DFT results

| Crystal | System | Functional | Remark | Result |
|---|---|---|---|---|
| amorphous oxide with a metal composition of In:Ga:Zn = 3:1:2 | O atom (bonded to 3 In and 1 Zn; 3.48 Å from the defect) at interstitial H (charge -1; as a hydroxyl; nearest metals Ga at 2.3 Å, In at 2.7 Å, In at 2.7 Å, Zn at 3.1 Å and In at 3.2 Å) | r2SCAN meta-GGA | such values missed their lab check; a learned potential made the glass; metals trap two of the electrons, and in HSE06 such forms are almost never as stable as charge +1; includes a lasting rearrangement of the glass; the sign means little, as η is near 1 | oxygen-17 quadrupolar coupling C_Q 2.12 MHz; η (EFG) 0.90 |
| a-InGaZnO4 | In atom (bonded to 5 O; 3.45 Å from the defect) at an O vacancy (charge 0; the missing O was bonded to 1 In, 1 Ga and 1 Zn; nearest metals In at 1.6 Å, Ga at 1.6 Å, Zn at 2.7 Å, Zn at 3.1 Å and Ga at 3.4 Å) | r2SCAN meta-GGA | not checked against measurements; a learned potential made the glass; with the core hole its sign may differ | In 1s BE shift (initial state only) vs. mean In BE of the defect-free film -0.01 eV; ΔE_B(In 1s, initial state) with respect to the same site in the defect-free cell 0.04 eV |
| monoclinic HfO2(010) sandwiched between TiN(001) electrodes with an excess of 7.5 O atoms/nm² | model's 8 Hf atoms bonded to six O in the monoclinic HfO2(010) in a stack | PBEsol on r2SCAN geometries | atoms' shifts narrowly missed their lab check; one small model of the interface; the shift's zero is unsure by a few tenths of an eV; the frozen core made Hf's shifts 21% too large in test molecules | average hafnium 4f binding-energy shift without final-state effects, measured from the mean line position in monoclinic HfO2(010) at a distance of 3 to 5.5 Å from the metal -0.13 eV; lowest initial-state Hf 4f XPS chemical shift, referenced to the average peak position in monoclinic HfO2(010) between 3 and 5.5 Å from the metal -0.17 eV; highest Hf 4f binding energy shift excluding final-state effects, measured from the average line 3 to 5.5 Å away from the metal in monoclinic HfO2(010) -0.09 eV |
| interstitial F in amorphous In-Ga-Zn oxide (In:Ga:Zn = 1:2:1) | at a site where it rests at charge -1 as a fluoride ion, with F bonded to Ga at 2.10 Å, In at 2.23 Å, In at 2.26 Å, Fermi level at the conduction band minimum, against ½F2 | HSE06 hybrid DFT | a learned potential made the glass; not checked against measurements; one site in one model | ΔE_f (charge -1) -3.07 eV |